## monoclinic ScAg3As2O8 (#12)
PBEsol results
remark: doubtful
directionally averaged hole effective mass (harmonic mean): 2.972 m_e